Simulation summary

* CsRb₂InBrCl₃ in Pm, #6: DFT (LDA) mean atomic volume 33.7 A^3/atom
* Cd₂HgZnTe₄ in P3m1, #156: DFT (PBEsol) heat of formation -0.31 eV atom⁻¹
* Co4Ni5 in I4/mmm: DFT (PBEsol) magnetic moment 1.06 μB/atom
* Si₃As₄ in P4̄3m, #215: hybrid DFT (HSE06) calculated minimum direct energy gap 1.060 eV
* TiPtSi in F4̄3m, #216, +0.5% biaxial strain in the (001) plane: GW (G0W0@r2SCAN) calculated bandgap 1.33 eV
* VAl2 in P6/mmm: rSCAN mean atomic volume 14.5 A^3/atom
* ZrRhBi in F-43m: SCAN directionally averaged hole effective mass (harmonic mean) 0.336 m_0
* Ba₃SrSi₂S₈ in C2, #5: DFT (r2SCAN) (remark: without LO-TO splitting) highest Γ-point phonon frequency 529 cm-1
* La₂Zn₂AsSbO₂ in P4mm, #99, +1.6% biaxial strain in the (001) plane: AM05 calculated bandgap 0.00 eV
* NiAs-type SnCu in P6₃/mmc, #194: LAK DOS near EF (about ±0.2 eV) 0.311 states/eV per atom, average vF 11.80 10⁵ m/s
* CaZrH6 in Fm-3m: GW (G0W0@r2SCAN) calculated bandgap 5.06 eV
* Mg₄RhAg in P4/mmm, #123, at 4.5 GPa: MS-B86bl DOS near EF (about ±0.2 eV) 0.278 states/eV per atom
* Ge4SSeTe2 in R3m, at 1.5 GPa: DFT (PBEsol) (remark: without LO-TO splitting) highest Γ-point phonon frequency 227 cm-1
* Y₃Ru₂Au in P4/mmm, #123, -1.5% uniaxial strain along [100]: PBEsol+DMFT maximum long-time d-shell magnetic moment in the paramagnetic phase 0.027 μ_B, largest unscreened (instantaneous) d-shell local moment 1.452 μ_B, quasiparticle mass enhancement 1/Z 1.085
* K₂SrOsO₆ in Fm3̄m, #225: MACE-MPA-0 (machine-learned potential) mean atomic volume 16.4 A^3/atom
* V₄NiPd in P2/m, #10: DFT (PBEsol) DOS near EF (about ±0.4 eV) 1.047 states/eV per atom, Γ-point frequency of the computational cell's topmost phonon branch 312.1 cm-1, ΔH_mix relative to V₂Pd (Fmmm) and V₂Ni (Fmmm) 1.385 meV/atom